the gas-phase reaction InH2(tBu) → InH2 + tBu / r2SCAN-D4//PBE0-D3(BJ) (remark: not checked against measurements) / bond dissociation enthalpy (BDE) at 298 K 185.1 kJ/mol
gas-phase reaction TaF4(NMe2) → TaF3(NMe2) + F / ωB97M-V//PBE0-D3(BJ) / bond dissociation enthalpy (BDE) at 298 K 585.5 kJ/mol / reaction Gibbs energy, ΔrG, at T = 298 K and p = 1 bar 543 kJ/mol / reaction Gibbs energy, ΔrG, at T = 500 K and p = 1 bar 513 kJ/mol / reaction Gibbs energy, ΔrG, at T = 700 K and p = 1 bar 483 kJ/mol
the gas-phase reaction Cd(NMe2) → Cd + NMe2 / r2SCAN-D4//PBE0-D3(BJ) (remark: not checked against measurements) / bond dissociation enthalpy (BDE) at 298 K 23.3 kJ/mol
gas-phase reaction ZrCl4(NH2Me) → ZrCl4 + MeNH2 / ωB97M-V//PBE0-D3(BJ) (remark: not checked against measurements) / bond dissociation enthalpy (BDE) at 298 K 106.6 kJ/mol / reaction Gibbs energy, ΔrG, at T = 298 K and p = 1 bar 62 kJ/mol / reaction Gibbs energy, ΔrG, at T = 500 K and p = 1 bar 31 kJ/mol / reaction Gibbs energy, ΔrG, at T = 700 K and p = 1 bar 1 kJ/mol
the gas-phase reaction GaHI2 → GaHI + I / PBE0-D3(BJ) (remark: not checked against measurements) / bond dissociation enthalpy (BDE) at 298 K 289.7 kJ/mol / ΔrS(298 K, 1 bar) 134 J/(mol K)
the gas-phase reaction Ga(tfac) → Ga + tfac, tfac: trifluoroacetylacetonato / ωB97M-V//PBE0-D3(BJ) (remark: not checked against measurements) / bond dissociation enthalpy (BDE) at 298 K 423.5 kJ/mol / reaction Gibbs energy, ΔrG, at T = 298 K and p = 1 bar 382 kJ/mol / reaction Gibbs energy, ΔrG, at T = 500 K and p = 1 bar 353 kJ/mol / reaction Gibbs energy, ΔrG, at T = 700 K and p = 1 bar 324 kJ/mol
gas-phase reaction Mo(iPr)Cl5 → MoCl5 + iPr / CCSD(T)//PBE0-D3(BJ) / bond dissociation enthalpy (BDE) at 298 K 82.0 kJ/mol
gas-phase reaction Ni(C2H4)(CO)3 → Ni(C2H4)(CO)2 + CO / ωB97M-V//PBE0-D3(BJ) (remark: this method missed its lab check; unsure, as CCSD(T) disagrees) / bond dissociation enthalpy (BDE) at 298 K 53.5 kJ/mol / reaction Gibbs energy, ΔrG, at T = 298 K and p = 1 bar 13 kJ/mol / reaction Gibbs energy, ΔrG, at T = 500 K and p = 1 bar -17 kJ/mol / reaction Gibbs energy, ΔrG, at T = 700 K and p = 1 bar -46 kJ/mol
gas-phase reaction In(Me-amd)3 → In(Me-amd)2 + Me-amd, Me-amd: N,N'-dimethylacetamidinato / ωB97M-V//PBE0-D3(BJ) (remark: not checked against measurements) / bond dissociation enthalpy (BDE) at 298 K 326.6 kJ/mol / reaction Gibbs energy, ΔrG, at T = 298 K and p = 1 bar 267 kJ/mol / reaction Gibbs energy, ΔrG, at T = 500 K and p = 1 bar 224 kJ/mol / reaction Gibbs energy, ΔrG, at T = 700 K and p = 1 bar 181 kJ/mol
gas-phase reaction Sn(allyl)Cl3 → SnCl3 + allyl / r2SCAN-D4//PBE0-D3(BJ) (remark: not checked against measurements) / bond dissociation enthalpy (BDE) at 298 K 184.0 kJ/mol
the gas-phase reaction AlMe2Cl → AlMeCl + Me / r2SCAN-D4//PBE0-D3(BJ) (remark: not checked against measurements) / bond dissociation enthalpy (BDE) at 298 K 320.3 kJ/mol
gas-phase reaction AlHI2 → AlI2 + H / PBE0-D3(BJ) (remark: not checked against measurements) / bond dissociation enthalpy (BDE) at 298 K 313.5 kJ/mol / ΔrS(298 K, 1 bar) 115 J/(mol K)
gas-phase reaction TiCl3(OH) → TiCl3 + OH / ωB97M(2)//PBE0-D3(BJ) (remark: not checked against measurements) / bond dissociation enthalpy (BDE) at 298 K 430.3 kJ/mol
gas-phase reaction FeBr2 → FeBr + Br / r2SCAN-D4//PBE0-D3(BJ) (remark: a ground state's spin is unsure) / bond dissociation enthalpy (BDE) at 298 K 408.9 kJ/mol
gas-phase reaction BCl2(NMe2) → BCl2 + NMe2 / ωB97M(2)//PBE0-D3(BJ) (remark: not checked against measurements) / bond dissociation enthalpy (BDE) at 298 K 531.5 kJ/mol
gas-phase reaction Ge(CH2Ph)Cl3 → GeCl3 + CH2Ph / r2SCAN-D4//PBE0-D3(BJ) / bond dissociation enthalpy (BDE) at 298 K 244.4 kJ/mol
gas-phase reaction ZnMeBr → ZnBr + Me / r2SCAN-D4//PBE0-D3(BJ) (remark: the same calculation in ωB97M-V missed its lab check) / bond dissociation enthalpy (BDE) at 298 K 289.7 kJ/mol
gas-phase reaction Sn(OH) → Sn + OH / ωB97M-V//PBE0-D3(BJ) (remark: not checked against measurements; spin-orbit coupling is treated only roughly) / bond dissociation enthalpy (BDE) at 298 K 344.8 kJ/mol / reaction Gibbs energy, ΔrG, at T = 298 K and p = 1 bar 317 kJ/mol / reaction Gibbs energy, ΔrG, at T = 500 K and p = 1 bar 298 kJ/mol / reaction Gibbs energy, ΔrG, at T = 700 K and p = 1 bar 279 kJ/mol
the gas-phase reaction Se(NHMe)2 → Se(NHMe) + NHMe / ωB97M(2)//PBE0-D3(BJ) (remark: not checked against measurements) / bond dissociation enthalpy (BDE) at 298 K 217.0 kJ/mol
gas-phase reaction SeMeF → SeMe + F / ωB97M(2)//PBE0-D3(BJ) / bond dissociation enthalpy (BDE) at 298 K 338.2 kJ/mol
gas-phase reaction WO → W + O / PBE0-D3(BJ) (remark: not checked against measurements; spin-orbit coupling is treated only roughly; a ground state's spin is unsure) / bond dissociation enthalpy (BDE) at 298 K 644.5 kJ/mol / ΔrS(298 K, 1 bar) 116 J/(mol K)
gas-phase reaction VO(NEt2)3 → VO(NEt2)2 + NEt2 / ωB97M(2)//PBE0-D3(BJ) (remark: not checked against measurements) / bond dissociation enthalpy (BDE) at 298 K 316.1 kJ/mol
gas-phase reaction Cr(CO)5(NMe3) → Cr(CO)4(NMe3) + CO / r2SCAN-D4//PBE0-D3(BJ) (remark: this method missed its lab check) / bond dissociation enthalpy (BDE) at 298 K 159.7 kJ/mol
gas-phase reaction AlH2Me → AlH2 + Me / ωB97M(2)//PBE0-D3(BJ) (remark: not checked against measurements) / bond dissociation enthalpy (BDE) at 298 K 350.1 kJ/mol
gas-phase reaction YCl2 → YCl + Cl / PBE0-D3(BJ) (remark: not checked against measurements) / bond dissociation enthalpy (BDE) at 298 K 493.7 kJ/mol / ΔrS(298 K, 1 bar) 100 J/(mol K)
gas-phase reaction WF5 → WF4 + F / ωB97M-V//PBE0-D3(BJ) / bond dissociation enthalpy (BDE) at 298 K 443.8 kJ/mol / reaction Gibbs energy, ΔrG, at T = 298 K and p = 1 bar 409 kJ/mol / reaction Gibbs energy, ΔrG, at T = 500 K and p = 1 bar 385 kJ/mol / reaction Gibbs energy, ΔrG, at T = 700 K and p = 1 bar 360 kJ/mol
the gas-phase reaction CrF2 → CrF + F / ωB97M-V//PBE0-D3(BJ) / bond dissociation enthalpy (BDE) at 298 K 497.2 kJ/mol / reaction Gibbs energy, ΔrG, at T = 298 K and p = 1 bar 463 kJ/mol / reaction Gibbs energy, ΔrG, at T = 500 K and p = 1 bar 440 kJ/mol / reaction Gibbs energy, ΔrG, at T = 700 K and p = 1 bar 416 kJ/mol
the gas-phase reaction IrCp(CO)(py) → IrCp(py) + CO, py: pyridine / r2SCAN-D4//PBE0-D3(BJ) (remark: not checked against measurements) / bond dissociation enthalpy (BDE) at 298 K 165.6 kJ/mol
the gas-phase reaction ReCp(CO)2(py) → ReCp(CO)2 + pyridine, py: pyridine / ωB97M-V//PBE0-D3(BJ) (remark: not checked against measurements) / bond dissociation enthalpy (BDE) at 298 K 181.4 kJ/mol / reaction Gibbs energy, ΔrG, at T = 298 K and p = 1 bar 131 kJ/mol / reaction Gibbs energy, ΔrG, at T = 500 K and p = 1 bar 95 kJ/mol / reaction Gibbs energy, ΔrG, at T = 700 K and p = 1 bar 59 kJ/mol
gas-phase reaction Rh(acac)(chd) → Rh(acac) + chd, acac: acetylacetonato, chd: 1,3-cyclohexadiene / ωB97M-V//PBE0-D3(BJ) (remark: not checked against measurements; unsure, as CCSD(T) disagrees; spin-contaminated; a ground state's spin is unsure) / bond dissociation enthalpy (BDE) at 298 K 288.0 kJ/mol / reaction Gibbs energy, ΔrG, at T = 298 K and p = 1 bar 230 kJ/mol / reaction Gibbs energy, ΔrG, at T = 500 K and p = 1 bar 188 kJ/mol / reaction Gibbs energy, ΔrG, at T = 700 K and p = 1 bar 147 kJ/mol
gas-phase reaction InF3(py) → InF3 + pyridine, py: pyridine / CCSD(T)//PBE0-D3(BJ) / bond dissociation enthalpy (BDE) at 298 K 156.2 kJ/mol
the gas-phase reaction Mo(CF3)Cl5 → MoCl5 + CF3 / ωB97M-V//PBE0-D3(BJ) / bond dissociation enthalpy (BDE) at 298 K 26.6 kJ/mol / reaction Gibbs energy, ΔrG, at T = 298 K and p = 1 bar -29 kJ/mol / reaction Gibbs energy, ΔrG, at T = 500 K and p = 1 bar -66 kJ/mol / reaction Gibbs energy, ΔrG, at T = 700 K and p = 1 bar -103 kJ/mol